First-principles data

B2GP-PLYP-D3(BJ)//ωB97X-D3(BJ) predicts that gaseous CuH (name: copper monohydride) (remark: not checked against measurements) has a vertical ionisation energy (VIE) of 9.98 eV, an IE_ad of 9.99 eV, a vertical electron affinity (VEA) of 0.35 eV, an adiabatic electron affinity of 0.36 eV and a negative-ion vertical detachment energy of 0.42 eV. ωB97M-V//ωB97X-D3(BJ) predicts that gaseous SiMe2(SiH3) (name: dimethyl(silyl)silicon) (remark: not checked against measurements) has a vertical ionisation energy (VIE) of 7.22 eV, an IE_ad of 6.38 eV, a vertical electron affinity (VEA) of 0.74 eV, an adiabatic electron affinity of 1.43 eV and a negative-ion vertical detachment energy of 1.99 eV. B2GP-PLYP-D3(BJ)//ωB97X-D3(BJ) predicts that gaseous OsF6 (name: osmium hexafluoride) (remark: not checked against measurements) has a vertical ionisation energy (VIE) of 11.98 eV, an IE_ad of 12.01 eV, a vertical electron affinity (VEA) of 5.11 eV, an adiabatic electron affinity of 5.40 eV and a negative-ion vertical detachment energy of 5.73 eV. B2GP-PLYP-D3(BJ)//ωB97X-D3(BJ) gives gaseous ReS3 (name: rhenium trisulfide) (remark: not checked against measurements; spin-contaminated) a vertical ionisation energy (VIE) of 9.58 eV, an IE_ad of 8.69 eV, a vertical electron affinity (VEA) of 3.25 eV, an adiabatic electron affinity of 3.45 eV and a negative-ion vertical detachment energy of 3.60 eV. B2GP-PLYP-D3(BJ)//ωB97X-D3(BJ) predicts that gaseous BH(OMe)2 (name: dimethoxyborane) (remark: not checked against measurements) has a vertical ionisation energy (VIE) of 10.78 eV and an IE_ad of 10.32 eV. r²SCAN-D4//ωB97X-D3(BJ) predicts that gaseous ZnH(OH) (name: hydrido(hydroxo)zinc) (remark: not checked against measurements) has a vertical ionisation energy (VIE) of 10.84 eV and an IE_ad of 10.61 eV. ωB97M-V//ωB97X-D3(BJ) predicts that gaseous SeCl(NHMe) (name: chloro(methylamido)selenium) (remark: not checked against measurements) has a vertical ionisation energy (VIE) of 8.94 eV, an IE_ad of 8.42 eV and an AEA (anion consists of loosely bound fragments) of 1.84 eV. r²SCAN-D4//ωB97X-D3(BJ) predicts that gaseous BFI2 (name: fluorodiiodoborane) (remark: this method's mean absolute error is over its lab check's limit) has a vertical ionisation energy (VIE) of 9.34 eV. PBE0-D3(BJ)//ωB97X-D3(BJ) gives gaseous WI (name: tungsten monoiodide) (remark: not checked against measurements; includes a large, rough spin-orbit shift) a vertical ionisation energy (VIE) of 7.69 eV and an IE_ad of 7.63 eV. ωB97M-V//ωB97X-D3(BJ) gives gaseous ZrCp(NH2)2 (name: diamido(cyclopentadienyl)zirconium) (remark: not checked against measurements) a vertical ionisation energy (VIE) of 5.64 eV and an IE_ad of 5.60 eV. r²SCAN-D4//ωB97X-D3(BJ) predicts that gaseous HfCl2(NEt2) (name: dichloro(diethylamido)hafnium) (remark: not checked against measurements) has a vertical ionisation energy (VIE) of 6.95 eV, a first adiabatic ionization energy (cation relaxes to a rearranged structure) of 6.31 eV, a vertical electron affinity (VEA) of 0.59 eV, an adiabatic electron affinity of 0.62 eV and a negative-ion vertical detachment energy of 0.83 eV. B2GP-PLYP-D3(BJ)//ωB97X-D3(BJ) gives gaseous Ti(SiCl3)Cl3 (name: trichloro(trichlorosilyl)titanium) (remark: not checked against measurements) a vertical ionisation energy (VIE) of 9.77 eV, a first adiabatic ionization energy (cation relaxes to a rearranged structure) of 7.76 eV, a vertical electron affinity (VEA) of 2.38 eV, an adiabatic electron affinity of 3.02 eV and a negative-ion vertical detachment energy of 3.42 eV. ωB97M-V//ωB97X-D3(BJ) gives gaseous CrMe2 (name: dimethylchromium) (remark: not checked against measurements; spin-contaminated) a vertical ionisation energy (VIE) of 7.86 eV and a vertical electron affinity (VEA) of 0.31 eV. B2GP-PLYP-D3(BJ)//ωB97X-D3(BJ) gives gaseous SnMe2(CF3) (name: dimethyl(trifluoromethyl)tin) (remark: not checked against measurements) a vertical ionisation energy (VIE) of 8.10 eV, an IE_ad of 7.13 eV, a vertical electron affinity (VEA) of 1.64 eV, an adiabatic electron affinity of 2.35 eV and a negative-ion vertical detachment energy of 2.81 eV. PBE0-D3(BJ)//ωB97X-D3(BJ) gives gaseous Pd(OH) (name: hydroxopalladium) (remark: not checked against measurements) a vertical ionisation energy (VIE) of 8.93 eV, an IE_ad of 8.85 eV, a vertical electron affinity (VEA) of 1.20 eV, an adiabatic electron affinity of 1.23 eV and a negative-ion vertical detachment energy of 1.28 eV. B2GP-PLYP-D3(BJ)//ωB97X-D3(BJ) predicts that gaseous HfF3 (name: hafnium trifluoride) (remark: not checked against measurements) has a vertical ionisation energy (VIE) of 8.38 eV, an IE_ad of 8.05 eV, a vertical electron affinity (VEA) of 1.23 eV, an adiabatic electron affinity of 1.23 eV and a negative-ion vertical detachment energy of 1.31 eV.